DFT results

Calculations on an O atom (neighbours Ga at 1.80 Å (which has 4 O), Zn at 1.87 Å (4 O), In at 2.20 Å (6 O); 3.53 Å from the defect) at an O vacancy (charge 0; the missing O was bonded to 1 Ga and 2 Zn; nearest metals Zn at 1.8 Å, Zn at 2.4 Å, Ga at 3.5 Å, Zn at 3.6 Å and Zn at 3.6 Å) in non-crystalline InGaZnO4 (convolved with a 1 eV broadening function, energies calibrated on the observed peak of ZnO) with LAK with a full core hole on r²SCAN geometries (remark: such values missed their lab check; a learned potential made the glass; it may ionize in a larger cell; includes a lasting rearrangement of the glass) yield a photon energy at which the O K-edge absorption cross section first reaches 0.25 Mb of 531.87 eV, an O K-edge XAS centroid (528–548 eV) of 538.65 eV, a position of the 1st of 2 absorption peaks at the O K edge of 535.6 eV and an O K-edge photoabsorption peak location (no. 2 of 2) of 538.8 eV.

Calculations on HNCO adsorbed on α-cristobalite SiO2(101) with 4.9 single silanols per nm² (coverage 0.61 per nm², reacted: CH2NO2 (with OH from the surface, on Si)) with RPBE-D3//r²SCAN+rVV10 (remark: the same calculation in r2SCAN+rVV10 missed its lab check; other products may be lower) yield an energy of reactive adsorption from the gas phase, negative for exothermic adsorption of -0.24 eV.

Calculations on O-adsorbed Ru(10-10) (θ = 13.1 O/nm², initially adsorbate-free surface) (0.92 nm² slab cell) with r²SCAN+rVV10 (remark: from a provisional projection; r2SCAN+rVV10's magnetism here may be an artefact) yield an average ICOHP of the O-Ru bonds for added O coordinated to 3 Ru of -3.32 eV and a mean oxygen–ruthenium bond order (ICOBI) for added oxygen bound to 3 Ru of 0.47.